Calculations on CdZnSb<sub>2</sub> (P2<sub>1</sub>2<sub>1</sub>2<sub>1</sub>) with Meep, on r²SCAN+rVV10 with the gap of HSE06 yield a wire-grid ER (193 nm) of 11.7 dB and an optical transmittance of the wire grid at a wavelength of 193 nm of 29 %.

Calculations on MgCd2Te3 (Cmc21) with Meep, on r²SCAN with the gap of HSE06 yield a wire-grid ER (193 nm) of 22.5 dB and an optical transmittance of the wire grid at a wavelength of 193 nm of 31 %.

Calculations on super-Cmcm InSb with Meep, on r²SCAN+rVV10 yield a wire-grid ER (193 nm) of 8.9 dB and an optical transmittance of the wire grid at a wavelength of 193 nm of 27 %.